Computed values

Rh thermal ALD on Rh(111) with Rh(Me-amd)(CO)2 as precursor, O3 as first co-reactant and H2 as second co-reactant, doses: 10 Pa for 2 s then 100 Pa for 10 s then 100 Pa for 10 s, with 5 s purges, Me-amd: N,N'-dimethylacetamidinate by a mean-field microkinetic model on rev-vdW-DF2 (worse than guessing on published processes) (remark: this model missed its lab check; depends on steps whose barriers are unknown; the model has no sink for the precursor's carbon, so any that stays limits growth; no growth of Rh; that may be false, as this functional puts deposition too far uphill; not yet steady) -> net Rh deposition per ALD cycle at 100 °C 0.059 atoms/nm²